Simulation summary

| Crystal | Space group | Case | Functional | Remark | Result |
|---|---|---|---|---|---|
| TiTa3Nb2N6 | R32 | - | optB86b-vdW | - | density of electronic states g(E) within roughly 0.4 eV on either side of the Fermi level 0.288 states/eV per atom |
| Ti₅Si | Cmmm | - | r²SCAN | - | density of electronic states g(E) within roughly 0.4 eV on either side of the Fermi level 1.152 states/eV per atom |
| Zn₃Rh₆NbHf₂ | Immm | - | HSE06 | - | density of electronic states g(E) within roughly 0.4 eV on either side of the Fermi level 0.307 states/eV per atom |
| LaCo2Sb2 | Fmmm | - | PBEsol+SOC | - | density of electronic states g(E) within roughly 0.4 eV on either side of the Fermi level 0.741 states/eV per atom; largest atomic spin magnetic moment 0.864 Bohr magnetons; magnitude of the largest atomic orbital magnetic moment 0.080 Bohr magnetons |
| BiIn₄CaSb | Cm | - | LDA | - | density of electronic states g(E) within roughly 0.4 eV on either side of the Fermi level 0.465 states/eV per atom |
| V3Pd2 | I4/mmm | - | GGA-PBEsol | doubtful: it relaxed to a cell whose proportions differ from the given one's by over 8% | density of electronic states g(E) within roughly 0.4 eV on either side of the Fermi level 0.884 states/eV per atom; highest Γ-point phonon frequency of the simulation cell 327.4 cm⁻¹ |
| MgSn3O4 | Cmcm | on the lattice of MgZn3O4 | r²SCAN | - | density of electronic states g(E) within roughly 0.4 eV on either side of the Fermi level 0.197 states/eV per atom |
| In₄AuAgSc₆ | I4/mmm | - | HSE06 | - | density of electronic states g(E) within roughly 0.4 eV on either side of the Fermi level 0.523 states/eV per atom |
| Zr₂TaSi₃C₆ | P3m1 | - | r²SCAN | doubtful: the average over energy may be far from the value at the Fermi level itself, and can even change the other way | density of electronic states g(E) within roughly 0.4 eV on either side of the Fermi level 0.227 states/eV per atom |
| Zn₂MgPd₉ | P-3m1 | - | r²SCAN | - | density of electronic states g(E) within roughly 0.4 eV on either side of the Fermi level 0.821 states/eV per atom; highest Γ-point phonon frequency of the simulation cell 266.3 cm⁻¹; ΔE_mix vs. Pm-3m Pd₃Zn and Pm-3m Pd₃Mg 2.671 meV atom⁻¹ |
| IrSrGe₃ | Fmm2 | - | GGA-PBEsol | - | density of electronic states g(E) within roughly 0.4 eV on either side of the Fermi level 0.367 states/eV per atom |
| Ni₃Ti | Fmmm | - | vdW-DF3-opt2 | - | density of electronic states g(E) within roughly 0.4 eV on either side of the Fermi level 0.953 states/eV per atom |
| WNbGeSi3 | P4/mmm | - | LDA+SOC | - | density of electronic states g(E) within roughly 0.4 eV on either side of the Fermi level 0.259 states/eV per atom |
| NiPTe | P3m1 | - | r2SCAN+rVV10 | - | density of electronic states g(E) within roughly 0.4 eV on either side of the Fermi level 0.413 states/eV per atom |
| OsLaSi₃ | Fmm2 | - | GGA-PBEsol | - | density of electronic states g(E) within roughly 0.4 eV on either side of the Fermi level 0.361 states/eV per atom; highest Γ-point phonon frequency of the simulation cell 431.4 cm⁻¹ |
| ZrNb5N6 | R32 | - | OFR2 | - | density of electronic states g(E) within roughly 0.4 eV on either side of the Fermi level 0.314 states/eV per atom |